Within RPBE on r²SCAN geometries, a Ru atom occupying an Al lattice site in RhAl (Pm3̄m, No. 221) is found to have a magnetic moment of Ru of 1.13 μB.